- Mg2BeCdS4 (space group R3m), neutral Mg-on-Be antisite (site 1 of 2), 64-atom cell: HSE06 calculated maximum bandgap in the neighbourhood of the Fermi energy 3.197 eV, calculated gap between the highest occupied and lowest unoccupied levels 3.197 eV
- Ti7VSi8 (space group Pmmm), Ta substituting for Ti (site 5 of 5), 1 in 14: SCAN+rVV10 (remark: doubtful: it includes the strain energy of another functional's geometry) substitution energy 0.66 eV
- Al2S3 (space group Cmc2_1): r²SCAN+D3(BJ) lattice constant a 3.587 Å, b 18.54 Å, c 5.847 Å, D_calc 2.565 g/cm³, average nearest-neighbour interatomic distance 2.258 Å, S–neighbour distance averaged over the 3 closest atoms 2.346 Å; vs expt.: Al2S3 (wurtzite): density = 2550 kg/m³
- MgAlGaHfO6 (space group R3): PBEsol (remark: doubtful) hole eff. mass (directional harmonic avg.) 2.681 m₀
- (11-20) ordered Cs0.8K0.2H surface (space group R-3m), slab thickness = 6.5 Å: N12-SX ionization potential 3.27 eV
- AuBi, (10-10) thin film, approximately 12 Å thick, with Pb on the outermost Bi sites: PBEsol N(E) within ~0.2 eV of E_F 0.374 states/eV per atom
- cubic perovskite BaMoO3, Mn on the Mo site, 1/8 substitution: r²SCAN+rVV10 N(E) within ~0.4 eV of E_F 0.356 states/eV per atom, net μ_spin per cell 6.803 Bohr magnetons, maximum spin magnetic moment on a single atom 4.150 Bohr magnetons
- Y5Ir3 (space group Cc), neutral Ir-on-Y antisite defect (6-fold site), supercell size: 32 atoms, chemical potential limit: Y-rich: r2SCAN defect formation enthalpy ΔH_f 3.02 eV
- Mg2ScTaO6 (space group R3), Ti substituting for Sc, 1 in 4: HSE06 (remark: doubtful) calculated maximum bandgap in the neighbourhood of the Fermi energy 3.230 eV, calculated gap between the highest occupied and lowest unoccupied levels 2.462 eV
- Ta3Nb4Rh, (110) thin film, approximately 9 Å thick, with V on the outermost Nb sites: PBEsol net magnetization 0.15 μ_B/atom
- CsYbI3 (space group Pnma), (001) surface, 8.3 Å film: r2SCAN (remark: doubtful) ionization potential 3.16 eV
- (100) Ag2S3 surface (space group Fdd2), slab thickness = 12.0 Å: r2SCAN calculated energy gap 1.28 eV